First-principles data

| Formula | System | Functional | Remark | Result |
|---|---|---|---|---|
| amorphous Ga-Zn oxide (Ga:Zn = 1:1) | Ga atom (with a share of the trapped electrons; neighbours O at 1.84 and 1.84 Å; H at 1.79 Å; nearest metal Ga at 2.31 Å; 1.44 Å from the defect) at an O vacancy holding one H (charge -1; as H on metal; the missing O was bonded to 2 Ga and 1 Zn; nearest metals Ga at 1.4 Å, Ga at 2.0 Å, Zn at 2.0 Å, Ga at 3.3 Å and Ga at 3.5 Å) | HSE06 ΔSCF on r2SCAN geometries | not checked against measurements; a learned potential made the glass; metals trap two of the electrons; includes a lasting rearrangement of the glass; without the cell's charged background, about 0.2 eV higher per unit of positive charge | Ga 2p XPS binding energy shift vs. the mean over Ga atoms in the defect-free film -0.53 eV |
| amorphous indium-gallium oxide (1:5 In:Ga) | Ga atom (neighbours O at 1.79, 1.83, 1.84 and 1.86 Å; nearest metal Ga at 2.71 Å; 2.2 Å from the defect) at an O vacancy (charge +2; the missing O was bonded to 1 In and 2 Ga; nearest metals Ga at 2.2 Å, Ga at 2.4 Å, Ga at 2.8 Å, Ga at 2.8 Å and In at 2.9 Å) | HSE06 ΔSCF on r2SCAN geometries | not checked against measurements; a learned potential made the glass; without the cell's charged background, about 0.2 eV higher per unit of positive charge | Ga 2p XPS binding energy shift vs. the mean over Ga atoms in the defect-free film 0.10 eV |
| GaN | defect pair of In on the Ga site and a H interstitial, charge +1, atom: Ga with 4 N at 1.91 to 2.04 Å, 2.1 Å from the defect | PBEsol ΔSCF on r2SCAN geometries | such values missed their lab check, which had only other elements | Ga 2p binding energy shift with respect to the pristine bulk 0.72 eV |
| monoclinic ZrO2 | defect pair of Al on the Zr site and Ga on the Zr site, charge -2, atom: Ga with 5 O at 1.92 to 2.06 Å, part of the defect | HSE06 ΔSCF on r2SCAN geometries | such values missed their lab check, which had only other elements | ΔEB(Ga 2p) relative to Ga_Zr (q = -1) -0.13 eV |
| amorphous indium-gallium oxide (1:2 In:Ga) | Ga atom (neighbours O at 1.83, 1.83 and 1.84 Å; H at 1.68 Å; nearest metal Ga at 3.00 Å; 1.68 Å from the defect) at an O vacancy holding two H (charge +2; as one H on metal and a hydroxyl; the missing O was bonded to 3 Ga; nearest metals Ga at 2.0 Å, Ga at 2.1 Å, Ga at 2.3 Å, Ga at 2.8 Å and Ga at 3.1 Å) | LAK ΔSCF on r2SCAN geometries | not checked against measurements; a learned potential made the glass; without the cell's charged background, about 0.2 eV higher per unit of positive charge | Ga 2p XPS binding energy shift vs. the mean over Ga atoms in the defect-free film 0.34 eV |
| amorphous Ga-Zn oxide (Ga:Zn = 5:1) | Ga atom (with a share of the trapped electrons; neighbours O at 1.89, 1.94 and 2.00 Å; nearest metal Ga at 2.41 Å; 2.54 Å from the defect) at interstitial H (charge -1; as a hydroxyl; nearest metals Zn at 2.5 Å, Ga at 2.5 Å, Ga at 2.6 Å, Ga at 2.6 Å and Ga at 2.8 Å) | r2SCAN ΔSCF | not checked against measurements; a learned potential made the glass; metals trap two of the electrons; without the cell's charged background, about 0.2 eV higher per unit of positive charge | Ga 2p XPS binding energy shift vs. the mean over Ga atoms in the defect-free film -0.06 eV |
| GaN/Si3N4 heterostructure formed on the polar surfaces of GaN | Ga atom (bonded to 3 N at 1.92 to 1.93 Å; 2.0 Å from the defect's centre; 5.9 Å into the GaN from the interface at the Ga face (0001) of GaN) at an N vacancy (charge +1; 6.0 Å into the GaN from the interface at the N face (000-1) of GaN) in a stack | HSE06 ΔSCF | atoms' shifts narrowly missed their lab check; one small model of the interface | ΔBE(Ga 2p) vs. the interior average of defect-free GaN 0.70 eV |
| SiO2 on GaN(1-100) | Ga atom (bonded to 3 N at 1.91 to 1.95 Å; 1.9 Å from the defect's centre; 3.5 Å into the GaN from the interface) at an N vacancy (charge +1; 4.4 Å into the GaN from the interface) in a stack | HSE06 ΔSCF | atoms' shifts narrowly missed their lab check; one small model of the interface | Ga 2p core-level shift (CLS) referenced to the same atom in the defect-free cell 0.66 eV |
| amorphous In-Ga-Zn oxide (In:Ga:Zn = 1:2:1) | Ga atom (neighbours O at 1.83, 1.92, 1.94 and 1.99 Å; H at 1.70 Å; nearest metal Ga at 2.97 Å; 1.7 Å from the defect) at an O vacancy holding two H (charge 0; as two H on metals; the missing O was bonded to 2 In, 1 Ga and 1 Zn; nearest metals Zn at 2.1 Å, In at 2.2 Å, Ga at 2.3 Å, In at 2.4 Å and In at 3.3 Å) | LAK ΔSCF on r2SCAN geometries | not checked against measurements; a learned potential made the glass | Ga 2p XPS binding energy shift vs. the mean over Ga atoms in the defect-free film -0.36 eV |
| amorphous In-Ga-Zn oxide (In:Ga:Zn = 2:3:1) | Ga atom (with a share of the trapped electrons; neighbours O at 1.86, 1.87 and 1.97 Å; nearest metal Ga at 2.39 Å; 2.34 Å from the defect) at interstitial H (charge -1; as a hydroxyl; nearest metals Ga at 2.3 Å, Zn at 2.5 Å, In at 2.6 Å, Ga at 3.1 Å and In at 3.1 Å) | r2SCAN ΔSCF | not checked against measurements; a learned potential made the glass; metals trap two of the electrons, and in HSE06 such forms are almost never as stable as charge +1; includes a lasting rearrangement of the glass; without the cell's charged background, about 0.2 eV higher per unit of positive charge | Ga 2p XPS binding energy shift vs. the mean over Ga atoms in the defect-free film -0.42 eV |
| amorphous Ga2O3 | Ga atom (with a share of the trapped electrons; neighbours O at 1.88, 1.90, 2.06 and 2.08 Å; nearest metal Ga at 2.41 Å; 3.46 Å from the defect) at interstitial H (charge -1; as a hydroxyl; nearest metals Ga at 2.4 Å, Ga at 2.6 Å, Ga at 2.6 Å, Ga at 2.7 Å and Ga at 2.8 Å) | r2SCAN ΔSCF | not checked against measurements; a learned potential made the glass; metals trap two of the electrons; includes a lasting rearrangement of the glass; without the cell's charged background, about 0.2 eV higher per unit of positive charge | Ga 2p XPS binding energy shift vs. the mean over Ga atoms in the defect-free film -0.69 eV |
| GaAs | defect pair of Be on the Ga site and a Ga antisite on the As site, charge -1, atom: Ga with 3 Ga at 2.38 Å, part of the defect | PBEsol ΔSCF on r2SCAN geometries | such values missed their lab check, which had only other elements; one k-point can split like atoms by about 0.3 eV; less sure, as charge may have moved towards the hole | Ga 2p binding energy shift with respect to the pristine bulk -0.97 eV |